Simulation summary

r2SCAN with HSE06 band edges run on rhombohedral YOF, Gd_Y (remark: the carriers may be the host's own; a further charge may be stable) finished: most positive stable charge = 0.00 e
HSE06 run on cubic CaF2, Hf_Ca (remark: a further charge may be stable) finished: most positive stable charge = 2 e, minimum stable charge q_min = -2 e
HSE06 run on orthorhombic HfZrO4 (space group Cmmm), Ti_Zr (remark: the carriers may be the host's own; a charge may not be stable; a further charge may be stable; this method missed its lab check) finished: most positive stable charge = 2 e
r2SCAN with HSE06 band edges run on Ge, Ga_Ge (remark: this method missed its lab check) finished: most positive stable charge = 0.00 e, minimum stable charge q_min = -1 e
HSE06 run on cubic Cu2O (space group Pn-3m), C_Cu (remark: a further charge may be stable) finished: most positive stable charge = 1 e, minimum stable charge q_min = 0.00 e
HSE06 run on wurtzite ZnO (space group P63mc), interstitial Co (remark: a lower state may be missing; a further charge may be stable; this method missed its lab check) finished: most positive stable charge = 2 e, minimum stable charge q_min = 0.00 e
HSE06 run on ZnTe (space group F-43m), interstitial Na (remark: a lower state may be missing; this method missed its lab check) finished: most positive stable charge = 1 e, minimum stable charge q_min = 0.00 e
HSE06 run on monoclinic ScAl7N8 (space group Cm), W_Sc, an ordered alloy finished: most positive stable charge = 3 e, minimum stable charge q_min = -2 e
r2SCAN with HSE06 band edges run on CuAu-I GaAlAs2, Zr_Al, an ordered alloy (remark: this method missed its lab check) finished: most positive stable charge = 1 e, minimum stable charge q_min = 0.00 e
r2SCAN with HSE06 band edges run on 4H-SiC, Ca_Si, on the 2a site with 4 C neighbours at a mean 1.88 Å finished: most positive stable charge = 1 e, minimum stable charge q_min = -2 e
r2SCAN with HSE06 band edges run on anatase TiO2 (space group I41/amd), interstitial Ta (remark: a lower state may be missing; a further charge may be stable) finished: most positive stable charge = 5 e, minimum stable charge q_min = 2 e
dielectric-dependent range-separated hybrid r2SCAN run on hydrogen-doped penta-PdSe2 monolayer, hydrogen on the selenium site, free-standing finished: stable charge state, max. = 1 e, most negative thermodynamically stable charge = -1 e
HSE06 run on α-GeSe (space group Pnma), Y_Ge (remark: a further charge may be stable; this method missed its lab check) finished: most positive stable charge = 1 e, minimum stable charge q_min = 0.00 e
HSE06 run on β-YF3, Ge_Y (remark: this method missed its lab check) finished: most positive stable charge = 1 e
r2SCAN with HSE06 band edges run on InN, Fe_In (remark: a charge may not be stable; this method missed its lab check) finished: most positive stable charge = 3 e
r2SCAN+rVV10 with HSE06 band edges run on 2H-WSe2 (space group P63/mmc), interstitial Zn (remark: a further charge may be stable; a lower state may be missing) finished: most positive stable charge = 2 e, minimum stable charge q_min = 0.00 e
r2SCAN with HSE06 band edges run on hawleyite (CdS), Ta_Cd (remark: a further charge may be stable) finished: most positive stable charge = 3 e, minimum stable charge q_min = 0.00 e
r2SCAN with HSE06 band edges run on bixbyite Y2O3, Sn_Y, on the 8a site with 6 O neighbours at a mean 2.28 Å (remark: this method missed its lab check) finished: most positive stable charge = 1 e
DD-RSH-CAM run on rutile SnO2, Nb_Sn (remark: a further charge may be stable; this method missed its lab check) finished: most positive stable charge = 1 e, minimum stable charge q_min = 0.00 e
r2SCAN with HSE06 band edges run on wurtzite AlN (space group P63mc), vanadium (V, which isn't a vacancy) on Al's site (remark: this method missed its lab check) finished: most positive stable charge = 2 e, minimum stable charge q_min = -1 e
HSE06 run on YAG (Y3Al5O12) (space group Ia-3d), Si_Y (remark: a further charge may be stable; this method missed its lab check) finished: most positive stable charge = 1 e, minimum stable charge q_min = -1 e
dielectric-dependent range-separated hybrid r2SCAN run on a vacancy of Mo in free-standing monolayer 2H-MoSe2 (remark: a charge is only barely stable) finished: stable charge state, max. = 1 e, most negative thermodynamically stable charge = -2 e
HSE06 run on orthorhombic HfO2 (space group Pca2_1), P_i (remark: a lower state may be missing; this method missed its lab check) finished: most positive stable charge = 5 e, minimum stable charge q_min = -3 e
DD-RSH-CAM run on 3R-MoS2 (space group R3m), Fe on Mo's site (remark: this method missed its lab check) finished: most positive stable charge = 0.00 e